Relaxed structures from a DFT study of these cases:
- perovskite CaTiO3 with 2 Na for Ca and 2 Ta for Ti in 8 formula units; one quasi-random cell, stress-free
- perovskite NaTaO3; stress-free

They can include metastable forms, forms that only their symmetry keeps from distorting, and reference structures, such as a clean host or a free molecule. Many lattices were held, and may come from another functional. Learned potentials proposed many of the starting structures, and made any amorphous part.

A crystal, started in the perovskite structure (6 Ca, 2 Na, 24 O, 2 Ta and 6 Ti atoms), loosely relaxed in PBEsol with the lattice free:
40
Lattice="7.6513 -0.0011 0.0017 -0.0011 7.6552 -0.0581 0.0017 -0.0581 7.6642" pbc="T T T"
Na 3.8 7.496 0.083
Ca 3.803 3.811 0.243
O 3.847 1.773 1.52
O 6 7.636 1.646
O 1.671 -0.01 1.696
O 0.005 5.428 1.702
Ti 1.899 5.796 1.784
Ti 5.719 5.782 1.803
Ti 1.839 1.944 1.902
Ti 5.653 1.905 1.874
O 3.83 5.926 2.075
O 2.16 3.801 2.186
O 5.512 3.794 2.197
O 0.027 2.076 2.331
Ca 7.628 0.004 3.53
Ca 7.631 4.05 3.604
O 2.324 1.612 3.818
O 5.359 1.59 3.822
Ca 3.809 3.705 3.811
O 1.658 6.02 3.795
O 6.005 6.005 3.8
Ca 3.803 7.417 3.864
O 0.008 1.438 5.419
O 1.549 3.782 5.378
O 6.12 3.776 5.392
O 3.845 5.422 5.362
Ta 1.91 1.863 5.739
Ta 5.739 1.851 5.75
Ti 5.674 5.708 5.671
Ti 1.831 5.753 5.679
O 2.311 -0.033 5.991
O 5.36 -0.042 6.007
O 3.833 2.373 5.996
O 0.015 5.94 5.992
Ca 7.635 4.022 7.476
Na 7.627 0.022 7.648
O 1.587 2.209 7.645
O 6.095 2.193 7.647
O 2.125 5.33 7.61
O 5.536 5.317 7.613

A crystal, started in the perovskite structure (6 Ca, 2 Na, 24 O, 2 Ta and 6 Ti atoms), loosely relaxed in PBEsol with the lattice free:
40
Lattice="7.6696 -0.0526 -0.0055 -0.0527 7.6701 0.0162 -0.0055 0.0162 7.6441" pbc="T T T"
O 1.472 1.732 0.007
O 6 2.28 0.001
Ca 3.889 3.783 0.117
Ca 0.086 3.862 0.102
Na 0.018 7.507 0.08
Na 3.83 7.468 0.094
O 3.83 1.635 1.584
O 2.157 3.791 1.643
O 6.004 7.625 1.701
O -0.032 5.43 1.757
Ti 5.61 1.907 1.915
Ti 1.817 1.961 1.94
Ti 1.825 5.806 1.894
Ti 5.691 5.824 1.882
O 5.443 3.759 2.223
O 3.805 5.941 2.174
O 0.009 2.189 2.303
O 1.633 7.646 2.265
Ca 3.608 0.008 3.733
Ca 7.493 0.086 3.716
O 5.458 1.469 3.825
O 2.356 2.109 3.832
Ca 7.42 4.022 3.767
Ca 3.676 4.076 3.778
O 1.72 5.379 3.834
O 6.015 5.927 3.829
O -0.01 2.26 5.335
O 5.378 3.768 5.398
O 3.827 6.025 5.449
O 1.56 7.641 5.379
Ti 1.777 5.745 5.746
Ti 5.639 5.79 5.74
Ta 1.886 1.9 5.768
Ta 5.706 1.87 5.761
O -0.016 5.325 5.914
O 2.277 3.802 6.02
O 6.114 7.625 5.976
O 3.818 1.51 6.101
O 5.498 5.433 7.639
O 2.025 5.96 7.646

A crystal, started in the perovskite structure (6 Ca, 2 Na, 24 O, 2 Ta and 6 Ti atoms), relaxed in PBEsol with the lattice free:
40
Lattice="7.6867 0.0058 -0.0706 0.0057 7.6446 0.0019 -0.0706 0.0019 7.6497" pbc="T T T"
O 2.347 1.686 -0.015
Ca 7.493 3.907 0.147
Ca 3.707 3.898 0.222
O 0.028 1.695 1.579
O 1.756 3.824 1.566
O 5.494 0.029 1.708
O 0.016 5.962 1.654
Ti 1.816 1.914 1.871
Ti 5.681 1.929 1.887
Ti 1.864 5.775 1.883
Ti 5.731 5.758 1.877
O 6.091 3.839 2.076
O 3.883 2.201 2.24
O 3.864 5.493 2.16
O 2.093 0.015 2.262
Ca 0.07 7.595 3.572
Ca 3.969 7.574 3.594
O 6.161 1.648 3.772
O 1.568 2.251 3.807
O 1.644 5.435 3.798
O 6.067 6.03 3.762
Ca 3.576 3.913 3.863
Ca 7.517 3.932 3.891
O 3.819 1.595 5.275
O 5.48 3.831 5.262
O 3.841 6.03 5.353
O 1.494 0.003 5.462
Ta 5.721 1.893 5.708
Ti 5.62 5.747 5.706
Ta 1.883 1.889 5.756
Ti 1.793 5.725 5.788
O 2.343 3.824 5.915
O 5.993 0.008 5.985
O 0 5.337 5.981
O -0.018 2.33 6.074
O 5.4 2.302 7.589
O 5.464 5.404 7.578
O 2.172 5.941 7.619
Na 0.019 7.566 7.624
Na 3.87 7.551 7.589

A crystal, started in the perovskite structure (6 Ca, 2 Na, 24 O, 2 Ta and 6 Ti atoms), relaxed in r2SCAN+rVV10 with the lattice free:
40
Lattice="7.6812 0.0049 -0.0641 0.0049 7.6487 0.0031 -0.0641 0.0031 7.6491" pbc="T T T"
O 2.346 1.677 -0.012
Ca 7.493 3.91 0.148
Ca 3.712 3.9 0.22
O 0.026 1.685 1.575
O 1.75 3.823 1.576
O 5.481 0.022 1.698
O 0.014 5.964 1.655
Ti 1.819 1.913 1.869
Ti 5.682 1.941 1.89
Ti 1.876 5.787 1.87
Ti 5.728 5.784 1.858
O 6.075 3.832 2.083
O 3.877 2.192 2.246
O 3.859 5.495 2.162
O 2.092 0.013 2.261
Ca 0.073 7.598 3.579
Ca 3.967 7.583 3.6
O 6.147 1.638 3.781
O 1.567 2.241 3.813
O 1.648 5.449 3.808
O 6.056 6.032 3.773
Ca 3.589 3.914 3.86
Ca 7.521 3.937 3.884
O 3.819 1.592 5.288
O 5.481 3.829 5.28
O 3.842 6.039 5.373
O 1.492 0.006 5.473
Ta 5.722 1.892 5.717
Ti 5.629 5.76 5.703
Ta 1.885 1.89 5.76
Ti 1.799 5.735 5.778
O 2.337 3.823 5.922
O 6.001 0.009 6.007
O 0.004 5.349 5.985
O -0.015 2.326 6.078
O 5.393 2.296 7.595
O 5.464 5.408 7.587
O 2.177 5.956 7.626
Na 0.044 7.57 7.622
Na 3.878 7.564 7.575

A crystal, started in the perovskite structure (6 Ca, 2 Na, 24 O, 2 Ta and 6 Ti atoms), relaxed in LDA with the lattice free:
40
Lattice="7.5982 0.0068 -0.0784 0.0067 7.5706 0.0033 -0.0783 0.0033 7.5755" pbc="T T T"
O 2.342 1.657 -0.008
Ca 7.402 3.871 0.145
Ca 3.661 3.858 0.231
O 1.723 3.789 1.545
O 0.018 1.663 1.551
O 0.007 5.919 1.629
O 5.407 0.028 1.667
Ti 1.862 5.725 1.849
Ti 5.675 5.708 1.837
Ti 1.81 1.896 1.853
Ti 5.628 1.913 1.856
O 6.025 3.802 2.062
O 3.809 5.431 2.148
O 3.826 2.188 2.224
O 2.073 0.016 2.258
Ca 0.08 7.52 3.52
Ca 3.951 7.502 3.544
O 6.091 1.611 3.729
O 5.994 5.992 3.726
O 1.531 2.241 3.769
Ca 3.52 3.875 3.823
O 1.604 5.378 3.77
Ca 7.422 3.897 3.857
O 3.764 1.565 5.203
O 5.399 3.797 5.187
O 3.779 5.987 5.294
O 1.44 7.572 5.419
Ta 5.651 1.876 5.649
Ti 5.561 5.693 5.638
Ta 1.856 1.871 5.7
Ti 1.773 5.674 5.713
O 2.322 3.791 5.868
O -0.019 5.274 5.935
O -0.027 2.332 6.027
O 5.924 7.575 5.961
O 5.318 2.303 7.515
O 5.379 5.336 7.505
Na 0.038 7.488 7.542
Na 3.835 7.47 7.484
O 2.15 5.9 7.55
